Computed values

## BaCaLa [P4/nmm], (100) surface, 9.8 Å film
DFT-PBEsol results
work function: 2.62 eV

## TiCoAl2, (11-20) film, about 8 Å thick (on the ordered crystal's own axes), with Cu for the outermost Al
DFT-r2SCAN results
remark: doubtful: the run may have ended in a false, metastable or unconverged electronic or spin state
work function: 3.74 eV

## Sc2MgSe(11-20) slab [R-3m], slab thickness = 3.6 Å
vdW-DF2 results
work function: 3.74 eV

## Y4SiSe3(100) slab [I4/mmm], slab thickness = 8.6 Å
DFT-PBEsol results
work function: 3.03 eV

## ZnNi2Mn(100) slab [I4/mmm], slab thickness = 5.6 Å
DFT-r2SCAN results
work function: 4.45 eV

## Al2Au2MgBa(11-20) slab [P-3m1], slab thickness = 9.0 Å
DFT-r2SCAN results
work function: 3.49 eV

## Zr2NaAsTe2(11-20) slab [R-3m], slab thickness = 4.0 Å
DFT-PBEsol results
work function: 4.17 eV

## VTa4Ge3(100) slab [I4/mcm], slab thickness = 10.0 Å
DFT-PBEsol results
work function: 4.52 eV

## ZrY5N6(010) slab [C2/m], slab thickness = 15.3 Å
DFT-HSE06 results
work function: 2.49 eV

## W3Ti(010) slab [Immm], slab thickness = 6.6 Å
DFT (LDA) results
work function: 5.01 eV

## Al2GaNiPd2Hf3, thin (010)-oriented layer, thickness ≈ 12 Å, indexed as {10-10} in the underlying hexagonal cell, Au substituted for the outermost Pd
DFT-PBEsol results
work function: 4.25 eV

## GeTe, neutral Ge vacancy in a sheet, 32-atom supercell
DFT-r2SCAN results
remark: doubtful
work function: 5.29 eV

## TiPo(10-10) slab [P6_3/mmc], slab thickness = 6.5 Å
DFT-r2SCAN results
work function: 3.91 eV

## MoVNb2(110) slab [F-43m], slab thickness = 6.7 Å
DFT-HSE06 results
work function: 4.72 eV

## SnCuAg2Te4(100) slab [I-42m], slab thickness = 15.3 Å
DFT (LDA) results
work function: 4.90 eV

## Ag2CoSc3(010) slab [Cmmm], slab thickness = 20.5 Å
DFT-PBEsol results
work function: 3.48 eV

## Ni2Se3 [R-3c], (10-11) surface, 10.0 Å film
DFT-PBEsol results
work function: 5.27 eV

## Co4WTa(10-10) slab [P6_3mc], slab thickness = 4.0 Å
r2SCAN+rVV10 results
work function: 4.35 eV

## Cu3Pd3Cr(0001) slab [P6_3/m], slab thickness = 11.0 Å
DFT-r2SCAN results
remark: not the ground state
work function: 4.87 eV

## Al5AuRu4(101) slab [P4/mmm], slab thickness = 8.9 Å
DFT-PBEsol results
work function: 3.99 eV

## Zn2Mg2Ca3, thin (100)-oriented layer, slab thickness of about 11 Å, indexed in the ordered cell, Mg atoms nearest the surface replaced with Al
DFT-PBEsol results
work function: 3.45 eV

## ZnIr2V(110) slab [P4/mmm], slab thickness = 9.9 Å
HSEsol results
work function: 5.13 eV

## Ni2SrSi2N(100) slab [I4/mmm], slab thickness = 9.5 Å
DFT-r2SCAN results
work function: 3.53 eV

## Al2Cr, thin (001)-oriented layer, ~12 Å thick, outermost Al replaced by Mg
HSEsol results
remark: doubtful
work function: 3.97 eV

## D022 Al3Nb(100) slab, slab thickness = 9.6 Å
vdW-DF-cx results
work function: 4.15 eV

## Ag2ZrHf, thin (110)-oriented layer, ~7 Å thick, outermost Zr replaced by Ti
HISS results
remark: doubtful
work function: 3.92 eV

## TiAgIn [P63/mmc], (11-20) surface, 7.0 Å film
DFT-r2SCAN results
work function: 4.52 eV

## IrCrVSi(110) slab [F-43m], slab thickness = 4.1 Å
v2-sregTM results
remark: doubtful
work function: 4.73 eV

## rock-salt GaTe [Fm-3m], (110) surface, 4.1 Å film
DFT-r2SCAN results
work function: 4.92 eV

## TaNbW6 [Imm2], (010) surface, 6.7 Å film
r2SCAN+SOC results
work function: 4.85 eV

## Bi2In8Au, thin (100)-oriented layer, slab thickness of about 8 Å, indexed in the ordered cell, In atoms nearest the surface replaced with Sn
DFT-PBEsol results
work function: 4.15 eV

## TiGe2(11-20) slab [P6_222], slab thickness = 10.6 Å
DFT-PBEsol results
work function: 4.03 eV